DFT results

compound, symmetry, method, result
austenite (iron), -, r2SCAN, average partial charge on iron by Bader partitioning 0.00 e
MoCrNi6, Fmmm, r2SCAN, molybdenum 4d density of states at the Fermi energy per eV per molybdenum atom 0.70; chromium 3d density of states at the Fermi energy per eV per chromium atom 0.99; nickel 3d density of states at the Fermi energy per eV per nickel atom 0.84
ScNbNi2Sn2, Pmn2_1, r2SCAN, me* along c 0.53 m_e; electron effective mass me* along the a direction 0.86 m_e; electron effective mass along b 1.4 m_e
SrZn2Si2, P4/nmm, r2SCAN, average partial charge on strontium by Bader partitioning 1.37 e; average partial charge on zinc by Bader partitioning 0.00 e; average partial charge on silicon by Bader partitioning -0.68 e
Ti3MoPd2, Cmmm, r2SCAN, free-carrier plasma energy without interband screening 3.52 eV; smallest eigenvalue of the unscreened plasma frequency tensor 3.31 eV; lowest plasmon energy 12.07 eV; solar absorptance αs (opaque) 40 %; daylight transmittance of a 10 nm film 15 %; width of the photon-energy range with hyperbolic dispersion 0.00 eV
Ca2MgIr3Si4, P-4m2, r2SCAN, calculated E_gap with SO coupling 0.00 eV
SrMnGaP, P4/nmm, r²SCAN+rVV10, L* 69; a* value 6; CIE b* 4; metric chroma C*ab 8
cesium sodium hexacyanoferrate(III), P2_1/c, r2SCAN, mean local plus induced spin moment per Fe atom 1 Bohr magnetons